Calculated properties

SnGe [P63mc], neutral O interstitial, 36-atom cell | DFT (PBEsol) | maximum displacement of a host atom from its unrelaxed position: 0.481 Å